First-principles data

Task: estimate the mTASK result for chalcopyrite MgSiSb2.
Answer: calculated band gap 1.9 eV

Task: estimate the HSE06 result for Au2ScCdSi2 in P-6m2.
Answer: calculated band gap 0.0 eV

Q: What does HSEsol give for cotunnite hafnium oxide in Pnma?
A: The calculated band gap is 4.9 eV.
Measurements on HfO2 (phase not stated) find a band gap of 5.8 eV (approximate value).

Q: What does PBEsol give for Cu2SiSe3 in Cc?
A: The calculated band gap is 0.3 eV.

Q: What does PBEsol give for NbTaV2N4 in P3m1?
A: The calculated band gap is 0.0 eV.

Task: estimate the r²SCAN result for Ni4PdMn in F-43m.
Answer: calculated band gap 0.0 eV

Q: What does HSE06 give for BaLaPd2P2 in P-3m1 (at 1.5 GPa)?
A: The calculated band gap is 0.0 eV.

Q: What does HISS give for In3Te4 in R-3m (+1% biaxial strain in the (0001) plane)?
A: The calculated band gap is 0.0 eV.

Task: estimate the TASK result for fluorite-type strontium chloride (+2.4% biaxial strain in the (111) plane, other dimensions held).
Answer: calculated band gap 7.9 eV
As measured, unstrained SrCl2 (Fm-3m) has a band gap of 7.5 eV.

Q: What does r2SCAN+D3(BJ) give for Cs3RbN6Cl2 in P4?
A: The calculated band gap is 4.6 eV.

Q: What does optB88-vdW give for Al4InSb3As2 in R3m (on the lattice of GaAl4Sb3As2)?
A: The calculated band gap is 0.6 eV.

Q: What does DD-r2SCANH give for CuAlTe2 (copper aluminum ditelluride) in I-42d?
A: The calculated band gap is 2.2 eV.
In the lab, it shows a band gap of 2.06 eV.